{"compound": "HfS2 (hafnium disulfide)", "space_group": "No. 166", "system": "+1% strain along [0001], no Poisson relaxation", "method": "vdW-DF-C09", "computed band gap [eV]": 0.7, "measured": "unstrained HfS2 (P-3m1): band gap = 1.96 eV"}
{"compound": "Cd2SnO4", "space_group": "Pbam", "system": "+1.2% shear strain between [001] and [010]", "method": "B1WC", "computed band gap [eV]": 1.9}
{"compound": "MoAs2 (molybdenum diarsenide)", "space_group": "No. 187", "method": "SCAN", "computed band gap [eV]": 0.0, "measured": "MoAs2 (C2/m): band gap = 0 eV (a metal, no gap)"}
{"compound": "ordered Hg0.25Zn0.75S0.25Te0.75", "space_group": "No. 160", "method": "r2SCAN", "remark": "doubtful: the gap is so narrow that the bands may be crossed or inverted", "computed band gap [eV]": 0.1}
{"compound": "D03 triiron silicide", "method": "r2SCAN+rVV10", "computed band gap [eV]": 0.0, "measured": "band gap = 0 eV (metallic, no gap)"}
{"compound": "MoNiCuAl", "space_group": "F-43m", "system": "on the lattice of TiNiCuAl", "method": "PBEsol", "computed band gap [eV]": 0.0}
{"compound": "Zr4CuZn intermetallic", "space_group": "No. 123", "system": "using the Ti4CuZn cell parameters", "method": "HSE06", "computed band gap [eV]": 0.0}
{"compound": "LuSBr", "space_group": "No. 59", "system": "using the TbSBr cell parameters", "method": "HISS", "computed band gap [eV]": 4.5}